At the r2SCAN level, the (110) surface of RuPt5 (P4/mmm) (3.9 Å film) shows an average nearest-neighbor distance ⟨dNN⟩ of 2.622 Å, a separation of the film's two opposite outermost atomic planes of 1.978 Å and a minimum distance between any two atoms of 2.396 Å.

At the r2SCAN level, TaTiSi₂(11-20) surface (R-3m, No. 166) (7.1 Å thick) shows an average nearest-neighbor distance ⟨dNN⟩ of 2.501 Å, a separation of the film's two opposite outermost atomic planes of 5.886 Å and a minimum distance between any two atoms of 2.432 Å.

At the r2SCAN level, Pd₄Al(001) surface (P2₁3, No. 198) (6.6 Å thick) shows an average nearest-neighbor distance ⟨dNN⟩ of 2.537 Å, a separation of the film's two opposite outermost atomic planes of 5.755 Å and a minimum distance between any two atoms of 2.433 Å.

According to r2SCAN+rVV10, a 2D sheet of ordered WSe₀.₅Te₁.₅ (Cm, No. 8) (2 monolayers) has an average nearest-neighbor distance ⟨dNN⟩ of 2.628 Å, a thickness d from the bottommost to the topmost atom of 10.71 Å and an average layer-to-layer distance of 7.033 Å.